Calculated properties

With HSE06, we obtain for Cd3SnS3Te [R3m] a lowest optical phonon frequency at Γ (imaginary shown as negative) of 50.72 cm-1. With PBEsol, we obtain for Mg4ZnTe5 [I-4m2] a lowest optical phonon frequency at Γ (imaginary shown as negative) of 34.73 cm-1, an average electronic part of the relative permittivity of 6.197, a mean κ_lat (T = 300 K) of 6.771 W/m-K, a κ_L perpendicular to c at 300 K of 7.511 W/m-K, an average κ_L at 300 K (isotopically pure) of 6.944 W/m-K and a long-wavelength refractive index n_∞ averaged over polarisation directions of 2.489. Calculations on Al3N2As [P3m1] (on the lattice of Al3N2P) with PBEsol yield a lowest optical phonon frequency at Γ (imaginary shown as negative) of 38.25 cm-1. With r²SCAN+D3(BJ), we obtain for RuNO2F6 [Cmmm] a lowest optical phonon frequency at Γ (imaginary shown as negative) of -26.91 cm-1. With PBEsol, we obtain for Mg4LaY [F-43m] (-3% biaxial strain in the (110) plane) a lowest optical phonon frequency at Γ (imaginary shown as negative) of 67.99 cm-1. Calculations on LuScS2BrCl [Pmm2] with HSE06+D3 yield a lowest optical phonon frequency at Γ (imaginary shown as negative) of 57.36 cm-1. Calculations on Sn4TiS4Se6 [P3m1] (+2.25% biaxial strain in the (0001) plane, other dimensions held) with SevenNet-l3i5+D3(BJ) (machine-learned potential) yield a lowest optical phonon frequency at Γ (imaginary shown as negative) of 11.97 cm-1. With PBEsol, we obtain for Cu2CdTiS2Se2 [C2] a lowest optical phonon frequency at Γ (imaginary shown as negative) of 50.30 cm-1. With LDA, we obtain for CsKTe [R-3m] a lowest optical phonon frequency at Γ (imaginary shown as negative) of 28.63 cm-1. With MACE-MPA-0 (machine-learned potential), we obtain for ZrCuAl [P6_3/mmc] a lowest optical phonon frequency at Γ (imaginary shown as negative) of -53.42 cm-1. Calculations on L12 PtCu3 with BLYP yield a lowest optical phonon frequency at Γ (imaginary shown as negative) of 111.5 cm-1. Calculations on SrNiPtZn2 [Cmcm] with MACE-MPA-0 (machine-learned potential) yield a lowest optical phonon frequency at Γ (imaginary shown as negative) of 43.35 cm-1.